hybrid DFT (HSE06) gives Cl at an interstitial site in amorphous SiN$_{1.333}$ (site-averaged) (remark: this method missed its lab check in oxides; a learned potential made the glass; only 1 of 6 sites gave a value) an E$_{t}$ − E$_{V}$, vertical transition -1 → 0 of 0.34 eV and a vertical (Franck–Condon) -1 → 0 transition level below the CBM of 3.57 eV.
hybrid DFT (HSE06) predicts that a Mo-on-Si substitution in amorphous HfSiO$_{4}$ (site-averaged) (remark: this method missed its lab check; a learned potential made the glass) has an E$_{t}$ − E$_{V}$, vertical transition +2 → +1 of 3.45 eV, a vertical (Franck–Condon) +2 → +1 transition level below the CBM of 2.49 eV, an E$_{t}$ − E$_{V}$, vertical transition +1 → +2 of 0.80 eV, a vertical (Franck–Condon) +1 → +2 transition level below the CBM of 5.14 eV, an E$_{t}$ − E$_{V}$, vertical transition +1 → 0 of 4.55 eV and a vertical (Franck–Condon) +1 → 0 transition level below the CBM of 1.39 eV.